Calculated properties

compound & symmetry & functional & result \\
\hline
trigonal AgMoAsO₆ & P3̄1c, #163 & r2SCAN & magnitude of the O quadrupole coupling constant 4.14 MHz; O NQR frequency ν_NQR (highest line) 1.15 MHz \\
monoclinic Mg₃Ag₂Al₄ & C2/m, #12 & r2SCAN & volume-specific absorption cross-section σ_abs/V of a small sphere in H₂O (400–700 nm) 8.4 μm²/μm³; volume-specific absorption cross-section σ_abs/V of a small sphere in H₂O (700–1350 nm) 2.4 μm²/μm³ \\